HfCuSiAs in P4/nmm, tetragonal by the RPA on the volume (on r²SCAN's orbitals) -> volume in the random-phase approximation 15.92 Å³/atom
NaScSnO4 in Pmc21, orthorhombic by the RPA on the volume (on PBEsol's orbitals) -> volume in the random-phase approximation 11.95 Å³/atom